{"formula": "amorphous SiO2 with 4.1 OH per nm²", "case": "band of the C-C stretch of CH2 bonded to C and Si (mixed with the C-C stretch of CH3 bonded to C; one mode per cell) at the reacting site after the step O-H* + Si(nPr)Cl3 → O-Si(nPr)Cl2* + HCl, 1.5 nm² cell", "xc": "r2SCAN+rVV10", "remark": "such values missed their lab check in r2SCAN+rVV10; one small patch, and a learned potential made the glass; the product may have lower forms", "harmonic vibrational frequency [cm⁻¹]": 908}